DFT results

1. substitutional C on the Si site near the SiO2/4H-SiC(1-100) interface, distance to interface 1 = 0.3 Å, in a-SiO2, nearest neighbors 1 × C, 3 × O: DFT-HSE06 (remark: one site in one model; involves a charge that breaks a bond of the interface's own; this method missed its lab check) isotropic C-13 HFC of the atom with the most spin, q = -1 156.3 MHz